First-principles data

When Sc on Si's site next to interstitial O in 4H-SiC in P63mc (4H polytype, charge 0, Cs symmetry, atom: the defect's O, with 1 C, 1 Si and 1 Sc as neighbours) is calculated with r2SCAN meta-GGA, the on-site force constant (stiffest axis, with all other atoms held) is 54.1 eV/Å², the on-site force constant (middle axis, with all other atoms held) is 21.0 eV/Å² and the on-site force constant (softest axis, with all other atoms held) is 3.30 eV/Å².